InP (110) (F-43m)/Na4OI2 (001) (I4/mmm)
functional: r²SCAN+rVV10
interfacial work of separation: 0.195 J/m^2
shortest nearest-neighbor distance across the interface: 3.24 Å
interface dipole (ID): 0.484 eV

SrTiO3 (100) (Pm-3m)/TbN (100) (Fm-3m)
functional: r²SCAN+rVV10
interfacial work of separation: 1.39 J/m^2
shortest nearest-neighbor distance across the interface: 1.99 Å
interface dipole (ID): 1.47 eV

SnTe (100) (Fm-3m)/Bi2OS2 (001) (P4/nmm) heterojunction
functional: r²SCAN+rVV10 with HSE06 band edges
valence band offset (SnTe relative to Bi2OS2): 1.51 eV
conduction band offset (SnTe relative to Bi2OS2): 0.829 eV

PdAs2 (100) (Pa-3)/CaSe (100) (Fm-3m)
functional: r²SCAN+rVV10 with HSE06 band edges
remark: this method failed a lab check: a barrier's change between two metals on one substrate
electron Schottky barrier: 2.30 eV
hole Schottky barrier: 0.547 eV

RuSi (100) (P2_13)/BeS (100) (F-43m) heterojunction, fit 2
functional: r²SCAN+rVV10 with HSE06 band edges
valence band offset (RuSi relative to BeS): 2.24 eV
conduction band offset (RuSi relative to BeS): -1.14 eV

SnO (001) (P4/nmm)/CaWO4 (001) (I4_1/a)
functional: r²SCAN+rVV10
interfacial work of separation: 0.474 J/m^2
shortest nearest-neighbor distance across the interface: 3.13 Å
interface dipole (ID): -0.254 eV

I41/a SrMoO4(112) on I4122 CdAs2(100)
functional: r²SCAN+rVV10
interfacial work of separation: 0.599 J/m^2
shortest nearest-neighbor distance across the interface: 2.20 Å
interface dipole (ID): -0.255 eV

bilayer with MgI2 on top of ZrS3
functional: HSE06 with r²SCAN's spin-orbit shift
calculated energy gap of ZrS3: 2.01 eV
calculated energy gap of MgI2: 4.25 eV